DFT results

Crystal  Symmetry  System  Method  Remark  Result  experiment
FePd  R-3m  neutral Fe-on-Pd antisite, 32-atom cell  PBE  -  avg. 1NN radial relaxation around the defect (+ outward, − inward) -0.034 angstrom; greatest distance moved by any host atom 0.051 angstrom  -
spinel Co3S4  -  -  PBEsol  -  formation energy per atom -0.57 eV per atom  formation enthalpy -359.2 kJ/mol (298 K)
zinc-blende InSb  F-43m  (110) surface, 9.1 Å film  LDA  -  mean nearest-neighbour distance 2.788 angstrom; film thickness measured between the outermost atomic centers 7.481 angstrom; smallest interatomic separation 2.776 angstrom  -
Hf2Zr2CN3  No. 166  B_N (next to 3 Hf and 3 Zr), site fraction 1/12  WC  doubtful: it includes the strain energy of another functional's geometry  substitution energy 2.88 eV  -
CaPbTe2  No. 166  -  PBE  doubtful: it includes the strain energy of another functional's geometry  formation energy per atom -1.00 eV per atom  -
ordered WGe0.5Si1.5  No. 38  Ge_Si[0] (next to 3 Ge, 2 Si and 5 W), 36 atoms/cell  rVV10  -  near-Fermi-level density of states (DOS, window half-width ≈ 0.4 eV) 0.182 states/eV per atom  -
ordered Ba0.5Sr0.5TiO3  No. 160  -  PBE  -  D_calc 5.388 g/cc; mean nearest-neighbour distance 2.048 angstrom; unit cell dimension a 5.651 angstrom; lattice parameter c 13.93 angstrom; mean separation ⟨d⟩ between barium and its 12 closest neighbors 2.834 angstrom; mean separation ⟨d⟩ between strontium and its 12 closest neighbors 2.835 angstrom  -
covellite CuS  P63/mmc  neutral S vacancy (5-fold site), 36-atom cell  r2SCAN  -  avg. 1NN radial relaxation around the defect (+ outward, − inward) -0.470 angstrom; greatest distance moved by any host atom 0.618 angstrom  -